formula; symmetry; method; calculated energy gap [eV]
RbBC8; P-6; HSE06; 0.6
V2CoN3; R-3m; PBEsol; 0.0